{"compound": "ordered Cs0.5Rb0.5ZnP", "space_group": "P-3m1", "system": "K replacing Cs, 1 in 4", "method": "PBEsol", "ΔE_sub [eV]": 0.07}
{"compound": "strontium copper selenide SrCu2Se2", "space_group": "P-3m1", "system": "(11-20)-oriented surface, 4.1 Å film", "method": "HISS", "remark": "doubtful: it includes the strain energy of another functional's geometry", "surface energy per unit area [J m⁻²]": 0.39}
{"compound": "intermetallic IrCoNiAl3", "space_group": "Amm2", "system": "neutral Co vacancy, 24-atom cell, from the pure elements", "method": "r2SCAN+rVV10", "remark": "doubtful: it includes the strain energy of another functional's geometry", "formation enthalpy [eV]": 1.08}
{"compound": "ordered RhAs0.5Sb0.5", "space_group": "P21/c", "method": "PET-OMat-S (machine-learned potential)", "remark": "without LO-TO splitting", "top zone-centre optical mode [cm⁻¹]": 228}